r2SCAN+rVV10 predicts that the clean Al(100) surface after uptake of 9.4 S atoms/nm² (surface unit cell of 1.27 nm²) (remark: a rebuilt layer, which a real surface needn't reach) has a total number of ruptured back bonds in the cell of 26.
r2SCAN+rVV10 predicts that N/NiSi(010) (coverage 14.2 atoms nm⁻², clean starting surface, Pnma cell with b shortest) (surface unit cell of 1.13 nm²) (remark: a rebuilt layer, which a real surface needn't reach; the starting surface has a lower form) has a total number of ruptured back bonds in the cell of 61.
r2SCAN+rVV10 predicts that the clean Rh(100) surface after uptake of 27.9 H atoms/nm² (surface unit cell of 1.15 nm²) (remark: its electronic state is in doubt; r2SCAN+rVV10's magnetism here may be an artefact) has a total number of ruptured back bonds in the cell of 0.
r2SCAN+rVV10 gives the hydroxylated (111) face of MgO with bromine in place of 3.3 of the original 13.1 bridge-bonded OH groups per square nanometer (surface unit cell of 0.92 nm²) a total number of ruptured back bonds in the cell of 0.